Computed values

formula	case	functional	Sc–S interatomic distance (central atom to ligand) [Å]	S–Sc–S angle [°]
gaseous Sc(SH)3	name: tris(sulfanyl)scandium	ωB97X-D3(BJ)	2.371	120